- InGaZnO₄ in the amorphous state, Zn atom (neighbours O at 2.03, 2.04, 2.07 and 2.22 Å; H at 1.71 Å; nearest metal Zn at 3.08 Å; 1.71 Å from the defect) at interstitial H (charge -1; as H on metal; nearest metals Zn at 1.7 Å, In at 1.9 Å, Zn at 2.6 Å, Zn at 3.4 Å and Ga at 3.4 Å): r2SCAN ΔSCF (remark: not checked against measurements; a learned potential made the glass; usually not the lowest form at this charge; without the cell's charged background, about 0.2 eV higher per unit of positive charge) ΔE_B(Zn 2p) with respect to the pristine-film Zn average 0.03 eV
- In-Zn-O in the amorphous phase (In:Zn at. ratio 1:1), Zn atom (neighbours O at 1.87, 1.96, 2.05 and 2.17 Å; nearest metal Zn at 2.96 Å), defect-free, quenched sample 4: LAK ΔSCF on r2SCAN geometries (remark: not checked against measurements; a learned potential made the glass) ΔE_B(Zn 2p) with respect to the pristine-film Zn average -0.14 eV
- Ga-Zn-O in the amorphous phase (Ga:Zn at. ratio 1:5), Zn atom (with a share of the trapped electrons; neighbours O at 1.99, 2.00 and 2.12 Å; nearest metal Zn at 2.46 Å; 1.77 Å from the defect) at an O vacancy holding one H (charge -1; as H on metal; the missing O was bonded to 4 Zn; nearest metals Zn at 1.4 Å, Zn at 1.6 Å, Zn at 1.8 Å, Zn at 2.2 Å and Zn at 3.6 Å): HSE06 ΔSCF on r2SCAN geometries (remark: not checked against measurements; a learned potential made the glass; metals trap two of the electrons, and in HSE06 such forms are almost never as stable as charge +1; without the cell's charged background, about 0.2 eV higher per unit of positive charge) ΔE_B(Zn 2p) with respect to the pristine-film Zn average 0.15 eV
- amorphous In-Ga-Zn oxide (In:Ga:Zn = 4:2:3), Zn atom (neighbours O at 1.92, 1.99 and 2.00 Å; H at 1.58 Å; nearest metal In at 3.02 Å; 1.58 Å from the defect) at an O vacancy holding one H (charge -1; as H on metal; the missing O was bonded to 1 In, 1 Ga and 2 Zn; nearest metals Zn at 1.6 Å, In at 2.0 Å, In at 2.2 Å, Zn at 2.3 Å and Ga at 3.0 Å): r2SCAN ΔSCF (remark: not checked against measurements; a learned potential made the glass; it may ionize in a larger cell; metals trap two of the electrons, and in HSE06 such forms are almost never as stable as charge +1; without the cell's charged background, about 0.2 eV higher per unit of positive charge) ΔE_B(Zn 2p) with respect to the pristine-film Zn average -0.08 eV
- amorphous multicomponent oxide with In, Ga and Zn cations in a mole ratio of 1:3:2, Zn atom (neighbours O at 1.96, 1.97, 1.98 and 2.04 Å; nearest metal Zn at 3.08 Å), defect-free, quenched sample 7: LAK ΔSCF on r2SCAN geometries (remark: not checked against measurements; a learned potential made the glass) ΔE_B(Zn 2p) with respect to the pristine-film Zn average 0.00 eV
- wurtzite ZnO [P63mc], Li on Zn's site next to a vacancy of O, charge +1, atom: Zn with 3 O at 1.89 to 1.90 Å, 2.4 Å from the defect: r2SCAN ΔSCF (remark: such values missed their lab check, which had only other elements) Zn 2p core-level shift (CLS) referenced to the ideal bulk crystal 1.38 eV, Zn 2p BE shift due to initial-state effects, relative to the perfect lattice 1.60 eV, ΔE_B(Zn 2p) due to final-state effects (vs. the pristine host) -0.22 eV
- amorphous multicomponent oxide with In, Ga and Zn cations in a mole ratio of 1:1:2, Zn atom (neighbours O at 1.90, 1.96, 1.99 and 2.13 Å; nearest metal Ga at 2.72 Å; 2.5 Å from the defect) at interstitial H (charge +1; as a hydroxyl; nearest metals In at 2.5 Å, Zn at 2.5 Å, In at 2.7 Å, In at 2.7 Å and Zn at 2.7 Å): LAK ΔSCF on r2SCAN geometries (remark: not checked against measurements; a learned potential made the glass; without the cell's charged background, about 0.2 eV higher per unit of positive charge) ΔE_B(Zn 2p) with respect to the pristine-film Zn average 0.46 eV
- amorphous multicomponent oxide with In, Ga and Zn cations in a mole ratio of 5:1:3, Zn atom (neighbours O at 1.93, 1.95, 1.98 and 2.06 Å; nearest metal Zn at 2.88 Å), defect-free, quenched sample 3: r2SCAN ΔSCF (remark: not checked against measurements; a learned potential made the glass) ΔE_B(Zn 2p) with respect to the pristine-film Zn average -0.06 eV
- amorphous multicomponent oxide with In, Ga and Zn cations in a mole ratio of 1:3:6, Zn atom (neighbours O at 1.82, 1.89 and 1.97 Å; nearest metal Ga at 2.81 Å; 2.3 Å from the defect) at an O vacancy (charge +2; the missing O was bonded to 4 Zn; nearest metals Zn at 2.2 Å, Zn at 2.3 Å, Zn at 2.5 Å, Zn at 2.6 Å and Zn at 2.7 Å): LAK ΔSCF on r2SCAN geometries (remark: not checked against measurements; a learned potential made the glass; without the cell's charged background, about 0.2 eV higher per unit of positive charge) ΔE_B(Zn 2p) with respect to the pristine-film Zn average 1.11 eV